the reaction Ru(cymene)(tmm)* → Ru(tmm)* + cymene* on Ru(0001) precovered with 3.8 NH per nm² (1.59 nm² cell, cymene: p-cymene, tmm: trimethylenemethane) was studied in harmonic transition-state theory on rev-vdW-DF2 (remark: this method missed its lab check on clean surfaces' barriers; the path may rise further; only an estimate, as no saddle converged; may be too fast, as any rise to the separated fragments isn't counted), where its base-10 logarithm of the forward reaction rate constant in s⁻¹ at 200 °C equals 1.7, its base-10 logarithm of the forward reaction rate constant in s⁻¹ at 300 °C equals 3.9 and its base-10 logarithm of the forward reaction rate constant in s⁻¹ at 400 °C equals 5.4.

the dissociation of adsorbed CH2CHCH into adsorbed CH2CCH and H on Rh(100) was studied in harmonic transition-state theory on optB88-vdW//rev-vdW-DF2 (remark: the same calculation in rev-vdW-DF2 missed its lab check on barriers), where its base-10 logarithm of the forward reaction rate constant in s⁻¹ at 200 °C equals 10.9, its base-10 logarithm of the forward reaction rate constant in s⁻¹ at 300 °C equals 11.3, its base-10 logarithm of the forward reaction rate constant in s⁻¹ at 400 °C equals 11.6 and its common logarithm of the rate constant of the back reaction in s⁻¹ per site, at 300 °C and unit coverages equals 7.5.

Within harmonic transition-state theory on rev-vdW-DF2, the reaction MoO2(acac)2* → MoO2(acac)* + acac* on Mo(321) precovered with 7.8 O per nm² (1.67 nm² cell, acac: acetylacetonate) (remark: this method missed its lab check on clean surfaces' barriers; DFT didn't follow the whole path; may be too fast, as any rise to the separated fragments isn't counted) is found to have a base-10 logarithm of the forward reaction rate constant in s⁻¹ at 200 °C of 3.6, a base-10 logarithm of the forward reaction rate constant in s⁻¹ at 300 °C of 5.2, a base-10 logarithm of the forward reaction rate constant in s⁻¹ at 400 °C of 6.4 and a log10 of the reactive uptake coefficient at 300 °C, excluding site blocking by the layer of 0.0.

the reaction Ir(MeCp)(cod)* → Ir(cod)* + (MeCp)* on Ir(111) precovered with 5.6 NH per nm² (1.61 nm² cell, cod: 1,5-cyclooctadiene) was studied in harmonic transition-state theory on RPBE//rev-vdW-DF2 (remark: the layer has a lower arrangement that the search missed; the search may have missed a lower arrangement of the layer; DFT didn't follow the whole path; may be too fast, as any rise to the separated fragments isn't counted; the reactant is unbound in this method, so this means little), where its base-10 logarithm of the forward reaction rate constant in s⁻¹ at 200 °C equals -16.1, its base-10 logarithm of the forward reaction rate constant in s⁻¹ at 300 °C equals -11.2 and its base-10 logarithm of the forward reaction rate constant in s⁻¹ at 400 °C equals -7.7.

Within harmonic transition-state theory on rev-vdW-DF2, the reaction Ni(acac)2* → Ni(CH3C(O)CC(CH3)O)(acac)* + H* on Al/Ni-terminated NiAl(110) precovered with 1.8 CH3CH(CH2)CH3 per nm² (1.64 nm² cell, acac: acetylacetonate) (remark: this method missed its lab check on clean surfaces' barriers; may be too fast, as any rise to the separated fragments isn't counted) is found to have a base-10 logarithm of the forward reaction rate constant in s⁻¹ at 200 °C of -7.2, a base-10 logarithm of the forward reaction rate constant in s⁻¹ at 300 °C of -4.0 and a base-10 logarithm of the forward reaction rate constant in s⁻¹ at 400 °C of -1.7.